FeIn8V7O32 (Fmm2) | r2SCAN | formation enthalpy -2.15 eV/atom